Computed values

* La3Al5O12 [Ia-3d], temperature: 600: Boltzmann equation in PET-MAD, on a structure that the potential relaxed and DFT didn't average phonon thermal conductivity at 600 K from Boltzmann transport with an ML potential 4.12 W/(m K), κL along the highest-κL direction (BTE, MLIP, 600 K) 4.12 W/(m K), smallest principal value of the MLIP-based BTE lattice thermal conductivity tensor at 600 K 4.12 W/(m K), lattice thermal conductivity anisotropy ratio κ_max/κ_min at 600 K (BTE, machine-learned potential) 1.00, isotropic average of κl at 600 K in the absence of isotopic disorder (MLFF-based Boltzmann transport calculation) 4.12 W/(m K), mean frequency-normalised phonon linewidth at 600 K from MLIP-based Boltzmann transport 3.24 %
* YAG garnet, temperature: 600: Boltzmann equation in PET-MAD, on a structure that the potential relaxed and DFT didn't average phonon thermal conductivity at 600 K from Boltzmann transport with an ML potential 5.19 W/(m K), κL along the highest-κL direction (BTE, MLIP, 600 K) 5.19 W/(m K), smallest principal value of the MLIP-based BTE lattice thermal conductivity tensor at 600 K 5.19 W/(m K), lattice thermal conductivity anisotropy ratio κ_max/κ_min at 600 K (BTE, machine-learned potential) 1.00, isotropic average of κl at 600 K in the absence of isotopic disorder (MLFF-based Boltzmann transport calculation) 5.19 W/(m K), mean frequency-normalised phonon linewidth at 600 K from MLIP-based Boltzmann transport 2.76 %
* orthorhombic BeCr2O4 (beryllium chromite) [Pnma], temperature: 600: Boltzmann equation in PET-OMat, on a structure that the potential relaxed and DFT didn't average phonon thermal conductivity at 600 K from Boltzmann transport with an ML potential 18.10 W/(m K), κL along the highest-κL direction (BTE, MLIP, 600 K) 19.76 W/(m K), smallest principal value of the MLIP-based BTE lattice thermal conductivity tensor at 600 K 15.64 W/(m K), lattice thermal conductivity anisotropy ratio κ_max/κ_min at 600 K (BTE, machine-learned potential) 1.26, isotropic average of κl at 600 K in the absence of isotopic disorder (MLFF-based Boltzmann transport calculation) 18.20 W/(m K), mean frequency-normalised phonon linewidth at 600 K from MLIP-based Boltzmann transport 1.11 %
* Sn2Ge [P43212], temperature: 600: Boltzmann equation in PET-MAD, on a structure that the potential relaxed and DFT didn't average phonon thermal conductivity at 600 K from Boltzmann transport with an ML potential 2.43 W/(m K), κL along the highest-κL direction (BTE, MLIP, 600 K) 2.72 W/(m K), smallest principal value of the MLIP-based BTE lattice thermal conductivity tensor at 600 K 1.86 W/(m K), lattice thermal conductivity anisotropy ratio κ_max/κ_min at 600 K (BTE, machine-learned potential) 1.46, isotropic average of κl at 600 K in the absence of isotopic disorder (MLFF-based Boltzmann transport calculation) 2.45 W/(m K), mean frequency-normalised phonon linewidth at 600 K from MLIP-based Boltzmann transport 3.20 %
* HfTeS [P2/m], temperature: 600: Boltzmann equation in PET-MAD, on a structure that the potential relaxed and DFT didn't (remark: without scattering by electrons; metallic, and in good metals electrons carry most of the heat; the lattice part leaves out scattering by electrons, so may be too high) average phonon thermal conductivity at 600 K from Boltzmann transport with an ML potential 2.14 W/(m K), κL along the highest-κL direction (BTE, MLIP, 600 K) 3.37 W/(m K), smallest principal value of the MLIP-based BTE lattice thermal conductivity tensor at 600 K 0.26 W/(m K), lattice thermal conductivity anisotropy ratio κ_max/κ_min at 600 K (BTE, machine-learned potential) 13.21, isotropic average of κl at 600 K in the absence of isotopic disorder (MLFF-based Boltzmann transport calculation) 2.15 W/(m K), κph(600 K) along a from Boltzmann transport with a machine-learned force field 0.27 W/(m K)